Compound, Space group, System, Method, Remark, Result
ordered Cd₀.₅Zn₀.₅In₂O₄, #12, -, r²SCAN, -, lattice parameter a 11.01 angstrom; b-axis length 6.446 angstrom; cell length c 6.335 angstrom
InGa3Al2P3Sb2As, P1, -, HSE06, -, calculated Eg 0.79 eV
(100) Y₄CS₃ surface, #139, 8.1 Å film, r2SCAN+D3(BJ), doubtful, electronic density of states near the Fermi level (within about 0.2 eV) 0.236 states/eV per atom
Rh6CoPt2, -, "(100) film, about 11 Å thick (on the ordered crystal's own axes), with Ru for the outermost Rh", r²SCAN, doubtful, work function φ 4.53 eV
(110) Ti₃GaC surface, #12, 5.9 Å film, HSE06, -, calculated Eg 0.00 eV
Pd₂Cu₁₃, #2, "neutral Cu vacancy (site 4 of 7), 30-atom cell", BEEF-vdW, -, electronic density of states near the Fermi level (within about 0.4 eV) 0.307 states/eV per atom
FeCo5Ga4, P4/mmm, "(110) surface, 6.0 Å film", HSE06, -, magnetization M 1.05 μB/atom
TiMoSeTe3, P3m1, -, r2SCAN+rVV10, -, electronic density of states near the Fermi level (within about 0.4 eV) 0.338 states/eV per atom